Calculated properties

Q: What does RPBE give for a (010)-oriented surface of Lu<sub>7</sub>ZrNiCuGe<sub>6</sub> [P-1] (remark: on (010), next to Cu and Lu, at a higher saddle than the lowest, with the bond at 2.06 Å)?
A: The RPBE transition-state energy for N<sub>2</sub> dissociation is -0.05 eV.

Q: What does RPBE give for the (111) surface of YB6 [Pm-3m] (remark: on (111), next to B and Y, at a higher saddle than the lowest, with the bond at 1.75 Å)?
A: The RPBE transition-state energy for N<sub>2</sub> dissociation is 1.97 eV.